gas-phase dissociation CuCp(C2H4) → Cu(C2H4) + Cp by B2GP-PLYP-D3(BJ)//ωB97X-D3(BJ) (remark: not checked against measurements) → dissociation energy at 0 K 4.03 eV
reaction Si(NH3)(g) → Si(g) + NH3(g) by B2GP-PLYP-D3(BJ)//ωB97X-D3(BJ) (remark: not checked against measurements) → dissociation energy at 0 K 0.91 eV